Simulation summary

crystal & system & theory & interplanar spacing across the van der Waals gap between layers 1 and 2 from the bottom [Å] & interplanar spacing across the van der Waals gap between layers 2 and 3 from the bottom [Å] & interplanar spacing across the van der Waals gap between layers 3 and 4 from the bottom [Å] & interplanar spacing across the van der Waals gap between layers 4 and 5 from the bottom [Å] \\
\hline
5-layer stack of InSe in AbbA CaaC BccB CaaC AbbA stacking & site order: bottom to top, uppercase = anion & r²SCAN+rVV10 & 3.124 & 3.115 & 3.115 & 3.124 \\